Computed values

| Formula | Symmetry | Case | Functional | Remark | Surface energy [J/m²] |
|---|---|---|---|---|---|
| Hf2Se3 | Fddd | (001) surface | r²SCAN | - | 0.54 |
| Mn₂Sr₂OSe₂F₂ | No. 139 | (103) surface plane | r²SCAN | - | 0.65 |
| Pd₄MnH | No. 38 | (115) surface plane | r²SCAN | - | 1.30 |
| VCd₂Cs₃S₆ | No. 15 | (101) surface plane | r2SCAN+rVV10 | - | 0.28 |
| TiPd₂O₆ | No. 10 | (101) surface plane | r²SCAN | may be polar | 1.47 |
| Be₄SiN₄ | No. 51 | (010) surface plane | r²SCAN | - | 2.17 |
| SnAg₂Te₂S | No. 36 | (100) surface plane | r2SCAN+rVV10 | - | 0.22 |
| PbNa₄O₄ | No. 63 | (111) surface plane | r²SCAN | - | 0.59 |
| GaBiCl₆ | No. 8 | (201̄) surface plane | r2SCAN+rVV10 | - | 0.19 |
| MnTcO3 | R3c | (11-20) surface | r2SCAN+U | - | 1.56 |
| MnV₃C₂ | No. 7 | (101̄) surface plane | r²SCAN | - | 2.65 |
| AuZn₂TlO₄ | No. 166 | (101̄4) surface plane | r²SCAN | - | 0.75 |
| GaInS₃ | No. 9 | (201) surface plane | r2SCAN+rVV10 | - | 0.54 |
| Ta2TcO7 | I-4m2 | (101) surface | r²SCAN | may be polar | 1.31 |
| NbO₂ | No. 14 | (010) surface plane | r²SCAN | - | 1.18 |
| V₅La₂Ba₃O₁₅ | No. 123 | (001) surface plane | r²SCAN | - | 1.12 |
| SrSiAs₂ | No. 122 | (110) surface plane | r²SCAN | - | 0.56 |
| BeNiMn₆Nb₄ | No. 164 | (112̄2) surface plane, spin polarization neglected | GGA-PBEsol | - | 3.28 |
| Mn4Rh3Pt | P4/mmm | (112) surface | r²SCAN | - | 2.03 |
| cyclododecasulfur (S) | - | (101) surface plane | r2SCAN+D4 | - | 0.10 |
| MoNbKO₆ | No. 76 | (103) surface plane | r2SCAN+rVV10 | perhaps lowered by a distortion | 0.84 |
| MnCr₂ | No. 164 | (112̄0) surface plane | r2SCAN+rVV10 | - | 2.05 |
| Hf₃P₄ | No. 220 | (611) surface plane | r²SCAN | - | 1.13 |
| Be₂C | No. 186 | (213̄0) surface plane | r²SCAN | - | 2.01 |
| PbCd₂As₂ | No. 164 | (101̄0) surface plane | r2SCAN+rVV10 | - | 0.62 |
| Nb4V12SiB9 | P4/mcc | (103) surface | r²SCAN | - | 3.15 |
| Al₂CoFe | No. 74 | (001) surface plane | r²SCAN | - | 1.96 |
| Cr₆Ti₃Zr₃Ge₅Si | No. 189 | (101̄0) surface plane | r²SCAN | - | 2.23 |
| GaCuMn₂ | No. 123 | (103) surface plane | r²SCAN | - | 1.43 |
| Pd₁₄Co₂S₇ | No. 42 | (111) surface plane | GGA-PBEsol | - | 1.23 |
| SiBI₇ | No. 146 | (011̄2) surface plane | r²SCAN | - | 0.03 |
| Ti3CdB4 | P-6m2 | (0001) surface | r²SCAN | - | 1.61 |